DFT results

Compound  Symmetry  Case  Theory  Result
CuCo2Ni2  C2/m  -  PBEsol+DMFT  largest long-lived d-shell local moment in the paramagnetic state 0.861 μB; largest instantaneous d-shell magnetic moment 1.639 μB; effective mass enhancement 2.245
MoSi  Pm-3m  -  PBEsol+DMFT  largest long-lived d-shell local moment in the paramagnetic state 0.219 μB; largest instantaneous d-shell magnetic moment 1.756 μB; effective mass enhancement 1.166
L21 MnCo2Al  -  (001)-plane biaxial strain: +1.6%, cell clamped out of plane  PBEsol+DMFT  largest long-lived d-shell local moment in the paramagnetic state 3.288 μB; largest instantaneous d-shell magnetic moment 3.502 μB
NbVW2  F-43m  -  PBEsol+DMFT  largest long-lived d-shell local moment in the paramagnetic state 0.194 μB; largest instantaneous d-shell magnetic moment 1.839 μB; effective mass enhancement 1.144
NiPtH6  R-3  -  PBEsol+DMFT  largest long-lived d-shell local moment in the paramagnetic state 0.075 μB; largest instantaneous d-shell magnetic moment 0.950 μB; effective mass enhancement 1.168
sulvanite Cu3NbTe4  P-43m  -  PBEsol+DMFT  largest long-lived d-shell local moment in the paramagnetic state 0.056 μB; largest instantaneous d-shell magnetic moment 1.741 μB
CoPt8  I4/mmm  -  PBEsol+DMFT  largest long-lived d-shell local moment in the paramagnetic state 1.764 μB; largest instantaneous d-shell magnetic moment 1.989 μB
CaTiGa  P4/nmm  same cell size and shape as CaScGa  PBEsol+DMFT  largest long-lived d-shell local moment in the paramagnetic state 0.384 μB; largest instantaneous d-shell magnetic moment 1.711 μB; effective mass enhancement 1.332
MnP-type PdSi  -  under biaxial strain of -2.4% in the (100) plane  PBEsol+DMFT  largest long-lived d-shell local moment in the paramagnetic state 0.007 μB; largest instantaneous d-shell magnetic moment 0.776 μB; effective mass enhancement 1.011
Zr4MoAl3  I4/mmm  -  PBEsol+DMFT  largest long-lived d-shell local moment in the paramagnetic state 0.061 μB; largest instantaneous d-shell magnetic moment 1.660 μB; effective mass enhancement 1.010
Hf2WPd  P4/mmm  uniaxial strain ε = +1.5% along [110]  PBEsol+DMFT  largest long-lived d-shell local moment in the paramagnetic state 0.014 μB; largest instantaneous d-shell magnetic moment 0.793 μB; effective mass enhancement 1.004
V3Mo  C2/m  -  PBEsol+DMFT  largest long-lived d-shell local moment in the paramagnetic state 0.261 μB; largest instantaneous d-shell magnetic moment 1.883 μB; effective mass enhancement 1.272
HfVPtS6  P3m1  -  PBEsol+DMFT  largest long-lived d-shell local moment in the paramagnetic state 0.987 μB; largest instantaneous d-shell magnetic moment 1.945 μB; effective mass enhancement 1.845
Mn2FeSn3  Cmmm  -  PBEsol+DMFT  largest long-lived d-shell local moment in the paramagnetic state 2.433 μB; largest instantaneous d-shell magnetic moment 2.876 μB
MoP  I4_1md  -  PBEsol+DMFT  largest long-lived d-shell local moment in the paramagnetic state 0.123 μB; largest instantaneous d-shell magnetic moment 1.722 μB; effective mass enhancement 1.110
TaRhCoMn  I-4m2  -  PBEsol+DMFT  largest long-lived d-shell local moment in the paramagnetic state 2.220 μB; largest instantaneous d-shell magnetic moment 2.815 μB
FeIr2Rh  I-4m2  at 4 GPa  PBEsol+DMFT  largest long-lived d-shell local moment in the paramagnetic state 1.788 μB; largest instantaneous d-shell magnetic moment 2.409 μB; effective mass enhancement 2.507